Simulation summary

Ge(111), with one F on each top Ge atom, etch step (*Ge)3GeF + H2O(g) + H2O(g) → (*Ge)3Ge(OH) + HF(g) + H2O(g) (H2O replacing F, with a second H2O as the proton's relay), 1.25 nm² cell
functional: transition-state theory on HSE06-D3(BJ)//r2SCAN+rVV10
remark: r2SCAN+rVV10 missed its lab check on barriers; the products lie above the transition state
log10 of the kinetic constant in s⁻¹ for the adsorbed molecule passing over the barrier at 25 °C: 9.8
log10 of the kinetic constant in s⁻¹ for the adsorbed molecule passing over the barrier at 250 °C: 11.1
log10 of the kinetic constant in s⁻¹ for the adsorbed molecule passing over the barrier at 600 °C: 11.7

a-SiO2 surface at a coverage of 4.1 F nm⁻², etch step (*O)2SiF2 + HF(g) + HF(g) → (*O)SiF3 + *OH + HF(g) (HF breaking the Si-O back bond, with a second HF as the proton's relay; once the site has reacted with 1 HF), site: Si, initial bonds: F 1.56 Å, F 1.57 Å, O 1.60 Å, O 1.60 Å, bond broken: 1.60 Å, cell area: 1.45 nm²
functional: transition-state theory on HSE06-D3(BJ)//r2SCAN+rVV10 with a ωB97M-V cluster correction
remark: r2SCAN+rVV10 missed its lab check on barriers; a higher saddle may lie on the way; one patch of a glass that a learned potential made; one site of one small amorphous model; the surface is metastable, as it has a lower form
log base 10 of the per-second reaction rate constant of the adsorbed species at 25 °C: -3.1
log base 10 of the per-second reaction rate constant of the adsorbed species at 250 °C: 3.2
log base 10 of the per-second reaction rate constant of the adsorbed species at 600 °C: 6.5